[DFT-LDA] NiCuSrAs₂ (I4̄m2), +3% uniaxial deformation along [100], cell otherwise fixed (remark: doubtful: it includes the strain energy of another functional's geometry): E_strained − E_unstrained = 17.40 meV/atom
[GGA-PBE] GaAlBi2 (P-4m2), +3% shear strain between [100] and [001] (remark: without LO-TO splitting): highest optical phonon frequency at Γ = 272 cm⁻¹